Task: estimate the SevenNet-l3i5 (machine-learned potential) result for Ta2S5 in Cmmm.
Answer: volume per atom 25.1 Å^3/atom

Task: estimate the r²SCAN+rVV10 result for TiCoCuNi in P4mm (at the lattice parameters of TiCoCuAl).
Answer: electronic density of states near the Fermi level (within about 0.2 eV) 0.679 states/eV per atom, spin polarisation near the Fermi level -14.73 % and largest on-site spin moment 1.562 Bohr magnetons

Q: What does DFT-PBE give for RhSb3 in Im-3?
A: The Voigt–Reuss–Hill shear modulus is 52.16 GPa, the VRH-averaged elastic modulus E is 130.8 GPa, the elastic tensor component C11 is 173.1 GPa, the elastic tensor component C12 is 46.59 GPa, the elastic tensor component C44 is 45.84 GPa and the Voigt-Reuss-Hill Poisson ratio ν_VRH is 0.254.

Task: estimate the MACE-MPA-0 (machine-learned potential) result for Nb8Al2C3N3 in P-3m1 (+0.75% strain applied along the [0001] axis).
Answer: volume per atom 12.9 Å^3/atom